Simulation summary

| Compound | Case | Theory | Remark | Result |
|---|---|---|---|---|
| MoHO2Br(ads) on Mo(110) | - | optB88-vdW//rev-vdW-DF2 | the same calculation in rev-vdW-DF2 missed its lab check; some starts fell apart, so it may be short-lived | formation energy ΔE_f with respect to solid molybdenum and gaseous HBr, H2O and H2 -4.67 eV |
| CHNCH2CH2N on the mixed aluminum/nickel-terminated NiAl (110) surface | - | RPBE//rev-vdW-DF2 | the same calculation in rev-vdW-DF2 missed its lab check | formation energy (gas-phase references: CH4, NH3, H2) 5.42 eV |
| Al(Me-amd)(CH3) adsorbed on Al-terminated RuAl(100) | Me-amd: N,N'-dimethylacetamidinate | r2SCAN+rVV10//rev-vdW-DF2 | the same calculation in rev-vdW-DF2 missed its lab check | formation energy ΔE_f with respect to solid aluminum and gaseous CH4, NH3 and H2 3.60 eV |
| CF3C(O)CC(CF)O adsorbed on Al-terminated θ-CuAl2(001) | - | r2SCAN+rVV10//rev-vdW-DF2 | the same calculation in rev-vdW-DF2 missed its lab check; the surface itself rearranges; some starts fell apart, so it may be short-lived | formation energy with H2O(g), CH4(g), HF(g) and H2(g) as reference species 8.18 eV |
| CH2CHCHC(ads) on W(110) | - | rev-vdW-DF2 | this method missed its lab check | reaction energy of formation from gaseous CH4 and gaseous H2 2.28 eV |
| SiH2OC(CH3)(CHC(CH3)(O)) adsorbed on Sc/Si-terminated ScSi(010) (axes c < a < b) | - | rev-vdW-DF2 | this method missed its lab check; the program warned about an electronic state | formation energy with CH4(g), H2O(g), SiH4(g) and H2(g) as reference species 1.88 eV |
| cyclo[C(CH2CH3)CH2CH2CH2CH2]* on Co(0001) | - | optB88-vdW//rev-vdW-DF2 | the same calculation in rev-vdW-DF2 missed its lab check | reaction energy of formation from gaseous CH4 and gaseous H2 4.97 eV |
| F on O's site in amorphous In-Ga-Zn oxide (In:Ga:Zn = 2:3:1) | at an O site originally bonded to Ga at 1.86 Å, Zn at 2.05 Å, In at 2.10 Å, In at 2.30 Å, Fermi level at the conduction band minimum, against ½F2 and ½O2 | DD-PBE0 | a learned potential made the glass; not checked against measurements; one site in one model | formation energy of the defect in the +1 charge state -0.26 eV; formation energy of the defect in the -1 charge state 1.22 eV |